Simulation summary

- CoCu(1 0 0) surface (P4/nmm), 7.1 Å thin film: DFT (PBEsol) E_surf 2.3 J/m²
- ordered Zr0.5Ti0.5Si(1 0 0) surface (Pmn21), 3.7 Å thin film: r2SCAN meta-GGA (remark: doubtful: it includes the strain energy of another functional's geometry) E_surf 2.0 J/m²
- MgHfPtPd (F-43m), (110) surface, 6.8 Å film: r2SCAN+SOC (remark: doubtful: it includes the strain energy of another functional's geometry) E_surf 1.5 J/m²
- FeCo4Ni8(1 0 0) surface (C2/m), 3.9 Å thin film: EAM (force field) E_surf 2.2 J/m²